Compound & Space group & Theory & Remark & net magnetic moment μ [μ_B/atom] \\
\hline
cadmium disulfate (CdS$_2$O$_7$) & P2$_1$2$_1$2$_1$ & r2SCAN meta-GGA & - & 0.00 \\
ordered Ba$_{0.5}$Sr$_{0.5}$Te$_2$ & I422 & r2SCAN+rVV10 & - & 0.00 \\
Cd$_2$CsPBr$_2$ & P$\bar{4}$m2 & r2SCAN meta-GGA & - & 0.00 \\
ZnHgCa & P$\bar{6}$m2 & r2SCAN meta-GGA & - & 0.00 \\
FeS$_2$O$_7$ & C2 & r2SCAN+U & - & 0.00 \\
CsHo2CuSe4 & Cmcm, #63 & DFT (PBE) & 4f moments left out & 0.00 \\
GaCuGeS$_4$ & I$\bar{4}$ & r2SCAN meta-GGA & - & 0.00 \\
gadolinium oxychloride (GdOCl) & P4/nmm & r2SCAN meta-GGA & - & 0.00 \\
RuPdTl$_2$Cl$_6$ & Fm$\bar{3}$m & r2SCAN+rVV10 & the magnetic order is undecided & 0.06 \\
BiAcTe & I4/mmm & r2SCAN meta-GGA & - & 0.00 \\
PbTl$_6$Pd & I4/m & r2SCAN meta-GGA & - & 0.00 \\
FeNa$_3$P$_2$ & Ibam & r2SCAN meta-GGA & - & 0.00 \\
MnNiLi$_2$O$_4$ & P2/m & r2SCAN+U & - & 0.00 \\
ThBeO$_3$ & Pm$\bar{3}$m & r2SCAN meta-GGA & - & 0.00 \\
Np$_2$TlO$_6$ & P4/nmm & r2SCAN meta-GGA & - & 0.00 \\
sodium antimony disulfide (NaSbS$_2$) & Fdd2 & HSE06+D3 & - & 0.00 \\
ordered MnRh$_2$Se$_{1.5}$S$_{2.5}$ & R3m & r2SCAN meta-GGA & - & 0.00 \\
NaCd2ScTe4 & P-3m1 & r2SCAN meta-GGA & - & 0.00 \\
ThCs$_2$As$_2$ & Ibam & r2SCAN+rVV10 & - & 0.00 \\
LaCoN & Cmcm & r2SCAN meta-GGA & - & 0.00 \\
Au$_5$AgI$_6$ & C2/m & HSE06+D3 & - & 0.00 \\
ScMnCsSe$_3$ & Cmcm & r2SCAN+rVV10 & - & 0.00 \\
AgRb & Pm$\bar{3}$m & DFT (PBE) & - & 0.00 \\
silver tetraiodomercurate (Ag$_2$HgI$_4$) & P$\bar{4}$2m & r2SCAN+rVV10 & - & 0.00 \\
silica (SiO$_2$) & I4/mcm & r2SCAN+rVV10 & - & 0.00 \\
Cu2ZrIn & Fm-3m & DFT (PBE) & - & 0.00 \\
Sc2Pd6B & P4/mmm & r2SCAN meta-GGA & - & 0.00 \\
SnTiSr$_2$O$_6$ & Fm$\bar{3}$m & r2SCANh & - & 0.00 \\
Ag$_2$Pt$_2$MgBa & Cmmm & r2SCAN meta-GGA & - & 0.00 \\
chromium niobate (CrNbO$_4$) & Cmmm & r2SCAN+U & - & 0.00 \\
K$_2$CdN$_{12}$ & I$\bar{4}$2m & r2SCAN meta-GGA & - & 0.00 \\
MoTiAlO$_6$ & Cmmm & r2SCAN meta-GGA & - & 0.00 \\